Simulation summary

According to rev-vdW-DF2, a parallel bilayer of GaSe sliding from AbbA BccB to AbbA CaaC stacking (under a vertical pressure of 2 GPa, sites lettered from the bottom, anions in capitals) (remark: the same calculation in r2SCAN+rVV10 missed its lab check; sensitive to the choice of valence shells) has a shear domain wall thickness in the FK model of 2.83 nm.